First-principles data

Crystal, Space group, System, Functional, Remark, Result
bare Rh(111) slab, -, "surface Rh atom (bonded to 9 Rh, and to Si of the adsorbate; 0.1 Å above the adsorbate-free surface's top heavy atom) beside the adsorbed product of the step SiCl4 → SiCl3* + Cl*, surface coverage 1.01 nm⁻²", r²SCAN on r²SCAN+rVV10 geometries, the product may have lower forms, "net Bader charge of the rhodium atom in the ground state -0.51 e; net Bader charge of the core-ionized rhodium atom, core-hole charge included -0.54 e"
interstitially incorporated Rh in amorphous Ga2O3, -, "for q = +2, averaged over cells with only the lowest-energy site of each counted", r2SCAN meta-GGA, a learned potential made the glass, Bader charge of Rh 0.96 e; total magnetic moment 1 μB
interstitially incorporated Rh in amorphous Si4O5N2, -, "for q = 0, averaged over cells with only the lowest-energy site of each counted", r2SCAN meta-GGA, a learned potential made the glass, Bader charge of Rh -0.07 e; total magnetic moment 1 μB
interstitially incorporated Rh in amorphous ZrSiO4, -, "for q = -1, averaged over cells with only the lowest-energy site of each counted", r2SCAN meta-GGA, a learned potential made the glass, Bader charge of Rh -0.12 e; total magnetic moment 0.0 μB
MoP, P-6m2, Rh incorporated on the P sublattice, r2SCAN meta-GGA, -, Bader charge on Rh -0.60 e; Rh magnetic moment 0 μB; relaxation volume ΔV_rel 5.0 Å³; d_min(Rh-Mo) 2.55 Å; d_min(Rh-P) 3.08 Å